{"formula": "NiAs-type MnSb", "xc": "PBE", "average DOS within approximately ±0.4 eV of the Fermi level [states/eV per atom]": 0.668, "spin polarisation of the electronic states near the Fermi level [%]": -16.31, "highest spin magnetic moment among all atomic sites [Bohr magnetons]": 3.234, "lab value": "ordered moment 3.3 μB (powder, for Mn, 293 K, form factor extrapolated to H = 0, neutron diffraction)"}
{"formula": "rhombohedral ordered Mg0.5Zn0.5O", "sg": "R-3m", "xc": "r²SCAN", "cell parameter a [Å]": 2.997, "unit-cell parameter c [Å]": 29.33}
{"formula": "low cristobalite (SiO2)", "case": "neutral O monovacancy, 24-atom cell, Si-rich", "xc": "LAK", "remark": "doubtful: it includes the strain energy of another functional's geometry", "formation energy E_f [eV]": 0.95}
{"formula": "quadruple perovskite Sn4Cu3SrO12", "case": "Fe-for-Cu substitution, 1 in 6", "xc": "PBE", "total spin moment ms of the cell [Bohr magnetons]": 9.074, "highest spin magnetic moment among all atomic sites [Bohr magnetons]": 3.504}
{"formula": "InGaSe2", "sg": "R3m", "case": "Cd substituting for Ga, 1 in 7", "xc": "optB88-vdW", "remark": "doubtful: it includes the strain energy of another functional's geometry", "substitution energy E_sub [eV]": 0.54}
{"formula": "TaNiAl2", "sg": "I-4m2", "case": "(100) surface, 7.5 Å film", "xc": "WC", "average DOS within approximately ±0.2 eV of the Fermi level [states/eV per atom]": 0.781}
{"formula": "(10-10)-oriented wurtzite BP surface", "sg": "P6_3mc", "case": "8.3 Å film", "xc": "HSE06+D3(BJ)", "calculated VBM–CBM gap [eV]": 1.44, "lab value": "bulk BP (adamantine, F-43m): band gap 2.0 eV (300 K)"}
{"formula": "TiBr4", "sg": "P2/c", "xc": "PBE+D3(BJ)", "remark": "doubtful", "hole effective mass (harmonic mean over directions) [m0]": 0.843}
{"formula": "(11-20)-oriented hexagonal Al3Ir surface", "sg": "P6_3/mmc", "case": "6.4 Å film", "xc": "PET-OMAD-S (machine-learned potential)", "γ_surf [J m-2]": 1.40}
{"formula": "ZrGeO4", "sg": "I41/a", "case": "(001) surface, 5.3 Å film", "xc": "PBEsol", "electron affinity χ [eV]": 3.70}
{"formula": "rhombohedral NbSiC2", "sg": "R3m", "case": "Bi-for-Si substitution, 1 in 7", "xc": "PBEsol", "cell parameter a [Å]": 3.224, "unit-cell parameter c [Å]": 16.91, "average distance from the dopant site to its 4 nearest neighbors [Å]": 2.357, "ΔV_atom/V_atom [%]": 4.446}
{"formula": "ScInAl2O6", "sg": "R3", "xc": "PBE", "mean clamped-ion dielectric constant": 4.198, "mean long-wavelength refractive index": 2.049, "optical anisotropy Δn (ne − no)": -0.069}
{"formula": "orthorhombic C", "sg": "Fmmm", "case": "atomically thin sheet, 2 layers", "xc": "LDA", "cleavage energy [J m-2]": 0.13}
{"formula": "(11-20)-oriented trigonal GaIn2As3 surface", "sg": "P3m1", "case": "8.4 Å film", "xc": "HSE06+D3(BJ)", "ionization energy [eV]": 5.34}
{"formula": "rhombohedral Al2InYO6", "sg": "R32", "xc": "SevenNet-l3i5 (machine-learned potential)", "remark": "doubtful: the cell and its end members may not have kept one structure", "E_mix (ref. YAlO3 and InAlO3, both R-3c) [meV per atom]": 9.270}
{"formula": "(11-20)-oriented hexagonal Ti2OS2 surface", "sg": "P-6m2", "case": "8.4 Å film", "xc": "PBE", "WF [eV]": 4.23}
{"formula": "tetragonal ordered Hf0.5Zr0.5N", "sg": "P4/mmm", "xc": "PBE", "volume [A^3/atom]": 11.9}
{"formula": "Ga3PAs2", "sg": "P3m1", "xc": "LDA", "calculated direct band gap [eV]": 0.860}
{"formula": "monoclinic AuAgK4SbAs", "sg": "Cm", "xc": "PET-MAD-S 1.6 (machine-learned potential)", "highest phonon frequency at q = 0 for the cell used in the calculation [cm-1]": 209.6, "E_mix (ref. K4AgAuSb2 and K4AgAuAs2, both C2/m) [meV per atom]": 2.154}
{"formula": "Nb3MoS3Se2Te3", "sg": "Pm", "xc": "PBE+D3(BJ)", "volume [A^3/atom]": 21.3}
{"formula": "(100)-oriented CrB-type SrSi surface", "case": "9.6 Å film", "xc": "PBE+D3", "average DOS within approximately ±0.2 eV of the Fermi level [states/eV per atom]": 0.626}
{"formula": "monoclinic GeSi5", "sg": "P2/m", "xc": "PBEsol", "cell parameter a [Å]": 5.462, "lattice parameter b [Å]": 3.874, "unit-cell parameter c [Å]": 11.60}
{"formula": "monoclinic HfO2", "sg": "P21/c", "case": "neutral O interstitial, 24-atom cell, O-rich", "xc": "r²SCAN", "remark": "doubtful: it includes the strain energy of another functional's geometry", "formation energy E_f [eV]": 1.76}
{"formula": "trigonal GaInPAs", "sg": "P3m1", "xc": "r²SCAN", "calculated E_LUMO − E_HOMO [eV]": 0.163}